First-principles data

We ran HSE06 on r²SCAN geometries on the recoil ejection of F from the surface of initially bare Si(100), with buckled dimers (p(2×2)), then modified (added F: 1.7 per nm²) (kick along the outward normal to the F atom, which has 1 F-Si bond to the surface and is outermost, 1.18 nm² cell at 0 K) (remark: the same calculation in r2SCAN missed its lab check on differences between elements' cohesive energies) and found that its neutral F removal energy at frozen geometry is 5.64 eV.